Simulation summary

When an O atom (bonded to 4 In; 3.65 Å from the defect) at interstitial H (charge +1; as a hydroxyl; nearest metals Zn at 2.5 Å, In at 2.7 Å, In at 2.8 Å, In at 3.2 Å and In at 3.2 Å) in In-Ga-Zn oxide (amorphous, 2:1:1 metal atomic ratio) is calculated with r2SCAN (remark: such values missed their lab check; a learned potential made the glass), the quadrupole coupling C_Q of ¹⁷O is 3.30 MHz and the field-gradient asymmetry η is 0.81.
When an O atom (bonded to 1 In, 2 Ga and 1 Zn at 1.86 to 2.22 Å) in a-InGaZnO₄ model prepared by cooling at 270 K/ps (quenched structure 1, no defects) is calculated with HSE06 on r²SCAN geometries (remark: such values missed their lab check; a learned potential made the glass), the quadrupole coupling C_Q of ¹⁷O is -3.78 MHz.
We ran r²SCAN-D4//ωB97X-D3(BJ) on the reactant complex of the gas-phase oxidative addition Pt(CH3)2 + HCl → PtH(CH3)2Cl (singlet) (remark: not checked against measurements) and found that its enthalpy at 298 K relative to the separated reactants is -33.7 kJ/mol.
We ran dielectric-dependent range-separated hybrid r²SCAN on a vacancy of S beside a vacancy of S across the layer in free-standing monolayer GeS (puckered) (remark: such values missed their lab check) and found that its transition level above valence band (+1/0) is 0.98 eV, its transition level below conduction band (+1/0) is 2.48 eV, its transition level relative to the vacuum level (+1/0) is -5.16 eV, its transition level above valence band (0/-1) is 2.17 eV, its transition level below conduction band (0/-1) is 1.29 eV and its transition level relative to the vacuum level (0/-1) is -3.98 eV.
We ran r2SCAN on an O atom (neighbours Zn at 1.97 Å (which has 3 O), Zn at 1.99 Å (4 O), In at 2.18 Å (6 O), In at 2.26 Å (6 O); 3.05 Å from the defect) at an O vacancy (charge +1; the missing O was bonded to 3 In and 1 Zn; nearest metals Zn at 1.7 Å, In at 2.1 Å, In at 2.4 Å, In at 2.7 Å and In at 3.4 Å) in In-Ga-Zn oxide (amorphous, 3:1:2 metal atomic ratio) (remark: not checked against measurements; a learned potential made the glass; it may ionize in a larger cell; this form is never the stable one in HSE06) and found that its isotropic ¹⁷O hyperfine coupling is -55.6 MHz, its principal ¹⁷O hyperfine value (smallest in size) is -46.5 MHz, its principal ¹⁷O hyperfine value (middle in size) is -46.8 MHz and its principal ¹⁷O hyperfine value (largest in size) is -73.3 MHz.
When Sn on Si's site next to interstitial F in α-quartz SiO2 (P3221) (charge -1, atom: F with 1 Sn at 1.99 Å and 2 O at 2.47 to 2.57 Å, part of the defect) is calculated with PBEsol ΔSCF on r²SCAN geometries (remark: such values missed their lab check, which had only other elements), the core-level F 1s binding-energy shift (relative to F on O's site at charge +1) is -7.35 eV.
When rutile-structured TiO₂ (single-domain (001) film, -3% epitaxial strain, P42/mnm phase, parent rutile axes a ≤ b, T = 0 K, fixed strain) is calculated with LDA (remark: the same calculation in r2SCAN+rVV10 missed its lab check; undoped rutile TiO2 comes out much too soft), the mean static permittivity is 162, the static permittivity normal to the film is 202, the static permittivity along a is 143, the static permittivity along b is 143 and the static permittivity along c is 202.
When tin substituting for zinc near the interface of amorphous Al₂O₃ on amorphous InGaZn₄O₇ (0.3 Å into the a-InGaZn₄O₇ from interface 1) is calculated with HISS (remark: one site in one model; shallow levels aren't counted), the stable charge with the Fermi level at the VBM of amorphous InGaZn4O7 is 2 e and the stable charge with the Fermi level at the CBM of amorphous InGaZn4O7 is 0.00 e.
We ran HSE06 (relaxed in HSE06) + transition-state theory with r²SCAN prefactors on two H at a single O vacancy site in amorphous In Ga Zn oxide with In, Ga and Zn in the atomic ratio 1:3:6 (site-averaged) (remark: a learned potential made the glass; not checked against measurements) and found that its log10 of the lowest-barrier hop's rate per second (charge 0, H moves among the metals, at 100 °C) is 2.7, its log10 of the lowest-barrier hop's rate per second (charge 0, H moves among the metals, at 250 °C) is 5.7 and its log10 of the lowest-barrier hop's rate per second (charge 0, H moves among the metals, at 400 °C) is 7.4.
When the gas-phase dissociative electron attachment e⁻ + EtPO3H2 → PO(OH)2⁻ + C2H5 (parent molecule: ethylphosphonic acid) is calculated with r²SCAN-D4//ωB97X-D3(BJ) (remark: not checked against measurements), the thermochemical threshold energy at 0 K is 1.37 eV.
When gaseous MgCl(OH)⁺ (doublet, cation of: chloro(hydroxo)magnesium) is calculated with ωB97X-D3(BJ), the zero-point energy is 0.365 eV.
When gaseous Ir(EtCp)2 (name: bis(ethylcyclopentadienyl)iridium) is calculated with ωB97X-D3(BJ), the shortest Ir-C distance (center to ligand) is 2.179 Å, the longest Ir-C distance (center to ligand) is 2.437 Å and the EtCp-Ir-EtCp angle is 179 degrees.
We ran r2SCAN on an interstitial H2 molecule in amorphous In-Zn oxide (In:Zn = 2:1) (Fermi level at the conduction band minimum, against H2 gas) (remark: a learned potential made the glass; not checked against measurements) and found that its standard deviation over sites beside voids of the formation energy (charge 0, where H2 splits as it settles) is 0.28 eV and its standard deviation over sites beside voids of the formation energy (charge 0, where H2 stays whole) is 0.06 eV.
We ran rev-vdW-DF2//r²SCAN+rVV10 on CHF₃ adsorbed on silicon (100)-(2×1) terminated with one Cl per dimer atom (adsorbed without dissociation, 0.85/nm²) (remark: not checked against measurements) and found that its adsorption energy (negative if bound) is -0.14 eV.
We ran PBEsol on r²SCAN+rVV10 geometries on an unsupported (110) nanosheet of 3 cation layers taken from cubic rock-salt ZnO (Fm-3m) (bare surfaces) (remark: not checked against measurements) and found that its energy of the crystal that it was cut from relative to the bulk wurtzite (P63mc) phase is 226.5 meV per cation.
When O vacancy near the amorphous HfO₂/amorphous In₃GaZn₂O₈ interface (a-In₃GaZn₂O₈ side, 6.6 Å from interface 2, local coordination 1 Ga + 1 In + 1 Zn) is calculated with HSE06 (remark: one site in one model; a metastable level; the glass itself may hold the carrier; the defect moves or rebonds away from this site; a nearby site is lower; a lower state of another sort isn't counted; not converged with the cell's size; a lower structure may be missing; this method missed its lab check; includes rebonding), the vertical level above valence band of amorphous In3GaZn2O8 (charge +1 to +2) is 0.76 eV, the relaxation energy after the vertical transition (charge +1 to +2) is 1.33 eV and the mass-weighted displacement ΔQ between the charge states (+2/+1) is 21.9 amu^½ Å.
When fcc Cu(111) with one adsorbed Cu atom per cell (surface area per cell: 89 Å²) is calculated with r2SCAN, the mean Cu-Cu bond length between added atoms and the substrate is 2.35 Å.
We ran HSE06 on AlN (wurtzite), Dy content 16.7% of cation sites (zero pressure, one Al₄₀Dy₈N₄₈ SQS) (remark: the same calculation in r2SCAN+rVV10 missed its lab check) and found that its optical permittivity perpendicular to c is 4.61 and its optical permittivity along c is 4.75.
We ran r²SCAN+rVV10//rev-vdW-DF2 on the reaction MoO(C2H5)Cl3* → MoOCl3* + C2H5* on Mo(110) (remark: this method puts whole depositions too far uphill) and found that its reaction energy (each species adsorbed separately) is -1.38 eV.
When GaN (wurtzite), Y content 41.7% of cation sites (zero stress, one Ga₂₈Y₂₀N₄₈ SQS supercell, coherent switching path through the planar layered-hexagonal structure) is calculated with PBEsol (remark: the same calculation in r2SCAN+rVV10 missed its lab check; real films switch at far lower fields), the intrinsic coercive field from the path's steepest slope (forward) is 15.7 MV/cm and the intrinsic coercive field from the path's steepest slope (backward) is 18.0 MV/cm.
We ran r²SCAN+rVV10 on the reaction Si-N + H2 → Si-H + H-N of one molecule with one Si-N bond in vitreous Si₂N₂O (for the bond with the lowest-energy transition state found) (remark: barely checked against measurements; a learned potential made the glass; probably about 0.2 eV too low, to judge by coupled cluster on molecules) and found that its activation barrier (from the molecule's lowest state beside the bond) is 0.55 eV.
When gamma-TiCu (P4/nmm) ((101) top surface, current along [010], single crystal with fully diffuse surfaces) is calculated with r²SCAN + a Boltzmann size-effect model (remark: not checked against measurements; its bulk resistivity comes from a calculation that missed its lab check), the thin-film resistivity at 295 K (5 nm thick) is 26.8 μΩ cm, the thin-film resistivity at 295 K (10 nm thick) is 21.3 μΩ cm and the thin-film resistivity at 295 K (20 nm thick) is 18.6 μΩ cm.
We ran PBEsol + a Boltzmann size-effect model on B19 WIr (Pmma) (averaged over orientations, single crystal with fully diffuse surfaces) (remark: not checked against measurements; its bulk resistivity comes from a calculation that missed its lab check) and found that its square-wire resistivity at 295 K (5 nm wide) is 25.8 μΩ cm, its square-wire resistivity at 295 K (10 nm wide) is 17.8 μΩ cm, its square-wire resistivity at 295 K (20 nm wide) is 13.8 μΩ cm and its square-wire resistivity at 295 K (50 nm wide) is 11.5 μΩ cm.
We ran LAK on r²SCAN geometries on an O atom (bonded to 2 In, 1 Ga and 1 Zn; 3.99 Å from the defect) at interstitial H (charge +1; as a hydroxyl; nearest metals Zn at 2.5 Å, In at 2.6 Å, Ga at 2.6 Å, In at 3.3 Å and Ga at 3.4 Å) in In-Ga-Zn oxide (amorphous, 4:2:3 metal atomic ratio) (remark: such values missed their lab check; a learned potential made the glass; includes a lasting rearrangement of the glass) and found that its quadrupole coupling C_Q of ¹⁷O is 2.66 MHz.
We ran r2SCAN on an O atom (bonded to 3 In; to 4 In without the defect; 3.81 Å from the defect) at an O vacancy (charge 0; the missing O was bonded to 4 In; nearest metals In at 1.6 Å, In at 1.8 Å, In at 2.2 Å, In at 2.5 Å and In at 3.6 Å) in amorphous-phase In₂O₃ (remark: not checked against measurements; a learned potential made the glass; with the core hole its sign may differ) and found that its initial-state O 1s binding-energy shift (relative to its element's mean in the defect-free film) is -0.28 eV and its initial-state O 1s binding-energy shift (relative to the same atom without the defect) is -0.57 eV.
We ran CCSD(T)//ωB97X-D3(BJ) on the gas-phase ion-pair formation e⁻ + c-C3F6O → C3F5O⁺ (SMILES FC(F)(F)[C]1OC1(F)F) (rearranged) + F⁻ + e⁻ (parent molecule: hexafluoropropylene oxide) (remark: not checked against measurements) and found that its thermochemical threshold energy at 0 K is 10.06 eV.
We ran r²SCAN+rVV10 on the reaction MoO2Cl2 → MoOCl2* + O* at a full inhibitor layer of acetic acid (bound by AcOH → C2H3O2* + ½ H2; 7.6 per nm²), less one molecule per cell, on clean Ru(0001) (supercell area of 1.57 nm²) (remark: not checked against measurements; an unconfirmed saddle) and found that its transition-state energy (relative to the separated reactants) is -0.40 eV and its shift of the transition-state energy by the inhibitor (inhibited less uninhibited surface, each at its best site) is 2.67 eV.
We ran r²SCAN ΔSCF on a complex of substitutional B on the C site and an O interstitial defect (B_C–Oᵢ) in 4H-silicon carbide (P6₃mc) (4H polytype, charge -1, on the C site with 4 Si at 1.89 Å, atom: Si with 1 B at 1.89 Å and 3 C at 1.90 Å, 1.9 Å from the defect) (remark: such values missed their lab check; the frozen core may make Si's shifts 10 to 20% too large) and found that its core-level Si 2p binding-energy shift (relative to the same site in the perfect crystal) is -1.28 eV, its core-level Si 2p binding-energy shift (relative to the mean over Si's sites in the perfect crystal) is -1.30 eV, its initial-state part of the Si 2p shift (relative to the same site in the perfect crystal) is -1.20 eV and its final-state (screening) part of the Si 2p shift (relative to the same site in the perfect crystal) is -0.08 eV.
We ran r²SCAN+rVV10 on La,Ta-codoped polar orthorhombic Hf₀.₅Zr₀.₅O₂ (Pca2₁) with 12.5% La and 12.5% Ta on the cation sites (fully relaxed, one Hf₁₂Zr₁₂La₄Ta₄O₆₄ special quasirandom structure (SQS), single-domain, x_1 along the long axis and x_3 along P, with P referenced to fluorite) (remark: not checked against measurements; the polar phase is strongly distorted) and found that its elastic constant C11 is 183 GPa, its elastic constant C22 is 342 GPa, its elastic constant C33 is 335 GPa, its elastic constant C23 is 126 GPa, its elastic constant C13 is 63 GPa and its elastic constant C12 is 82 GPa.
When the gas-phase dissociative electron attachment e⁻ + Rh(NMe2) → Rh + NMe2⁻ is calculated with ωB97M-V//ωB97X-D3(BJ) (remark: not checked against measurements; a ground state's spin is unsure; an atom's spin-orbit lowering may be too small), the thermochemical threshold energy at 0 K is 1.84 eV.
We ran LAK on r²SCAN geometries on an In atom (neighbours O at 2.08, 2.13, 2.19, 2.26, 2.28 and 2.29 Å; nearest metal Ga at 3.00 Å; 3.1 Å from the defect) at interstitial H (charge +1; as a hydroxyl; nearest metals Ga at 2.3 Å, Ga at 2.3 Å, Zn at 2.7 Å, In at 2.8 Å and Zn at 3.0 Å) in amorphous In-Ga-Zn oxide (In:Ga:Zn = 2:1:2) (remark: such values missed their lab check, which had only other elements; a learned potential made the glass) and found that its quadrupole coupling C_Q of ¹¹⁵In is 177 MHz and its field-gradient asymmetry η is 0.56.
We ran rev-vdW-DF2 on atomic N overlayer on the Co-Si co-terminated (110) face of CoSi₂ (A = 1.21 nm²) (remark: the surface itself rearranges; at best metastable in rev-vdW-DF2; may be far too high, as forms that rebuild the surface were set aside) and found that its work function (10.7 per nm²) is 5.26 eV and its mean Bader charge per adsorbate (10.7 per nm²) is -2.01 e.